collinsite (Ca2Mg(PO4)2·2H2O), N atom occupying an O lattice site, Wyckoff site 2i, x = 0.07, y = 0.95, z = 0.28 by r2SCAN with HSE06 band edges -> PL FWHM (300 K, electron capture, initial charge 0) 0.99 eV
triclinic antimony thiophosphate (SbPS4) in No. 2, Sb-on-S antisite defect, Wyckoff site 2i, x = 0.2, y = 0.87, z = 0.75 by r2SCAN+rVV10 with HSE06 band edges -> PL FWHM (300 K, electron capture, initial charge 0) 0.43 eV
sapphire (alumina), O vacancy by hybrid DFT (HSE06) (remark: further charges may be stable) -> PL band width W(300 K) for hole capture by the 0 state 0.86 eV
Ag2InAlO4 in P-3m1, In on Ag's site by r2SCAN with HSE06 band edges (remark: further charges may be stable) -> PL FWHM (300 K, electron capture, initial charge +2) 0.38 eV
In2TeSe2 in I41md, Co on In's site by r2SCAN+rVV10 with HSE06 band edges -> PL FWHM (300 K, electron capture, initial charge 0) 0.23 eV
rutile titanium dioxide, Mg interstitial by hybrid DFT (HSE06) (remark: further charges may be stable) -> PL band width W(300 K) for hole capture by the +1 state 0.65 eV
rhombohedral Li4Ta3NbO12 in No. 146, O vacancy, 9b position, fractional coordinates 0.05, 0.34, 0.61 by r2SCAN with HSE06 band edges (remark: further charges may be stable) -> PL band width W(300 K) for hole capture by the +1 state 0.70 eV
orthorhombic AgCu2PS4 in No. 31, Nd atom occupying an Ag lattice site by r2SCAN with HSE06 band edges (remark: further charges may be stable) -> PL FWHM (300 K, electron capture, initial charge +2) 0.33 eV
monoclinic Hg2As3Br in No. 15, O atom occupying a Br lattice site by r2SCAN+rVV10 with HSE06 band edges -> PL band width W(300 K) for hole capture by the -1 state 0.28 eV
cubic scandium oxide, native Sc interstitial by r2SCAN with HSE06 band edges -> PL band width W(300 K) for hole capture by the +2 state 0.62 eV
Ag2Al2TeS3 in C2, S vacancy, site 4c at 0.25 0.29 0.7 by r2SCAN with HSE06 band edges -> PL band width W(300 K) for hole capture by the -1 state 0.31 eV
SbAsSe3 in Pnma, Se on As's site by r2SCAN+rVV10 with HSE06 band edges (remark: further charges may be stable) -> PL band width W(300 K) for hole capture by the -1 state 0.26 eV